DFT results

compound, theory, remark, reaction energy (each species adsorbed separately) [eV]
reaction Hf(N(CH3)2)3(Cp)* → Hf(CH3NCH2)(N(CH3)2)2(Cp)* + H* on Hf/N-terminated HfN(100), r2SCAN+rVV10//rev-vdW-DF2, this method puts whole depositions too far uphill, -1.12
reaction Ti(CH3CH(CH3)O)3(CH3C(CH3)O)* → Ti(CH3CH(CH3)O)3* + CH3C(CH3)O* on Si/Ti-terminated C54-TiSi2(131) (axes a < b < c), RPBE//rev-vdW-DF2, this method puts whole depositions too far uphill, -1.87